Calculations on the ligand transfer F* + AlCl(CH3)2 → Cl* + AlF(CH3)2, which hands Cl to a top Zr atom (originally bonded to 6 F) on amorphous ZrF4 (1.39 nm² cell) with rev-vdW-DF2//r2SCAN+rVV10 (remark: not checked against measurements; one site of one small amorphous model) yield a relative energy of the most stable bound configuration found, referenced to the separated reactants of -1.51 eV and an energy of the separated products relative to the most strongly bound state found of 1.54 eV. With r2SCAN+rVV10, we obtain for the ligand transfer F* + SiCl(CH3)3 → Cl* + SiF(CH3)3, which hands Cl to a top Ga atom (originally bonded to 5 F) on GaF3(01-12) at its fivefold site (2.01 nm² cell) (remark: not checked against measurements) a relative energy of the most stable bound configuration found, referenced to the separated reactants of -2.20 eV. Calculations on the ligand transfer F* + HBr → Br* + HF, which hands Br to a top In atom (originally bonded to 3 O and 3 F) on surface-fluorinated bixbyite In2O3(111) (F coverage: 3.4 atoms/nm²) (1.78 nm² cell) with rev-vdW-DF2//r2SCAN+rVV10 (remark: not checked against measurements) yield a relative energy of the most stable bound configuration found, referenced to the separated reactants of -1.70 eV and an energy of the separated products relative to the most strongly bound state found of 0.92 eV. With RPBE//r2SCAN+rVV10, we obtain for the ligand transfer F* + AlCl(CH3)2 → Cl* + AlF(CH3)2, which hands Cl to a top Al atom (originally bonded to 4 F and 2 O) on amorphous AlOF (1.39 nm² cell) (remark: not checked against measurements; one site of one small amorphous model; the starting site has a lower form) a relative energy of the most stable bound configuration found, referenced to the separated reactants of -0.79 eV and an energy of the separated products relative to the most strongly bound state found of 1.29 eV. With HSE06-D3(BJ)//r2SCAN+rVV10, we obtain for the ligand transfer F* + AlCl(CH3)2 → CH3* + AlFCl(CH3), which hands CH3 to the added Zn atom (originally bonded to 5 F) on (110) surface of ZnF2 with one extra ZnF2 unit (1.65 nm² cell) (remark: not checked against measurements) a relative energy of the most stable bound configuration found, referenced to the separated reactants of -3.40 eV.